Calculated properties

When Ti2Ag in I4/mmm, tetragonal is calculated with DFT-PBEsol, the near-Fermi-level density of states (DOS, window half-width ≈ 0.2 eV) is 0.749 states/eV per atom, the average Fermi velocity is 3.167 10⁵ m/s, the direction-averaged Drude plasma frequency is 4.041 eV, the ωp (basal plane) is 3.768 eV, the unscreened plasma frequency along c is 4.537 eV and the direction-averaged ρλ is 12.73 10⁻¹⁶ Ω m².
We ran LAK on LiAlNb2O6 in Pmm2, orthorhombic (pressurized to 6 GPa) and found that its near-Fermi-level density of states (DOS, window half-width ≈ 0.2 eV) is 0.280 states/eV per atom.